Simulation summary

HfTiSi (space group P-62m); r2SCAN+SOC; formation energy from the elements: -0.8 eV atom⁻¹
AlNbO4 (space group Cmmm); PBEsol; formation energy from the elements: -2.8 eV atom⁻¹
MgPbSnS<sub>3</sub> (space group P3m1); r2SCAN; formation energy from the elements: -0.9 eV atom⁻¹
Ni<sub>6</sub>Ga<sub>4</sub>MgAl (space group I4/mmm); rMS-RPBEl (remark: doubtful: it includes the strain energy of another functional's geometry); formation energy from the elements: -0.4 eV atom⁻¹
KNa2CuO2 (space group I4/mmm); RPA@r2SCAN; formation energy from the elements: -1.3 eV atom⁻¹
HgSiSe (space group Pmn2<sub>1</sub>); r2SCAN; formation energy from the elements: 0.1 eV atom⁻¹
ScNi2Si (space group P63/mmc); HSE06 (remark: doubtful: it includes the strain energy of another functional's geometry); formation energy from the elements: -0.8 eV atom⁻¹
Ca<sub>2</sub>NiSbO<sub>6</sub> (space group Fm-3m); r2SCAN; formation energy from the elements: -2.1 eV atom⁻¹